DFT results

[r2SCAN+rVV10] gadolinium oxybromide (GdOBr) [P4/nmm], (0 0 1) surface plane, outermost layer Br, subsurface Gd: moment within spheres of topmost atoms (Gd) = 6.85 μB
[r2SCAN+U] (011̄2)-oriented MgMnC₂O₆ surface [R3̄], outermost layer a half layer of O, subsurface a half layer of C₂O₂, a half layer of O and MgMn: moment within spheres of topmost atoms (Mn) = 4.25 μB
[DFT-r2SCAN] Y-211 (Y211), (0 0 1) surface plane, outermost layer Cu, subsurface 2 O: moment within spheres of topmost atoms (Cu) = 0.44 μB
[DFT-r2SCAN] (1 0 2)-oriented FeLa₂BaS₅ surface [I4/mcm], outermost layer La, subsurface S: moment within spheres of topmost atoms (Fe) = 3.13 μB